tetragonal HgInAlTe4 (space group I-4) by PET-MAD-S 1.6 (machine-learned potential) (remark: without LO-TO splitting) -> highest Γ-point phonon frequency 311 cm^-1
cubic Mn6AlGaN2 (space group Fm-3m) by PBEsol+DMFT -> maximum PM-phase persistent d-shell moment 2.642 Bohr magnetons, largest unscreened (instantaneous) d-shell local moment 3.074 Bohr magnetons
tetragonal Na3TaSe4 (space group I-42m) by DFT-PBEsol -> elastic stiffness coefficient c13 17.49 GPa, elastic stiffness coefficient c33 24.05 GPa, elastic stiffness coefficient c44 3.60 GPa, Poisson's ratio (Voigt–Reuss–Hill average) 0.413, polycrystalline P-wave velocity 2.615 km s⁻¹, transverse wave speed cT in a polycrystalline solid 1.006 km s⁻¹
orthorhombic BaY (space group Pmmn) by DFT-r2SCAN -> electronic density of states near the Fermi level (within about 0.2 eV) 1.714 states/eV per atom, average band velocity magnitude at EF 2.151 10⁵ m/s, direction-averaged Drude plasma frequency 2.509 eV, ρ0λ averaged over transport directions 23.37 10⁻¹⁶ Ω m²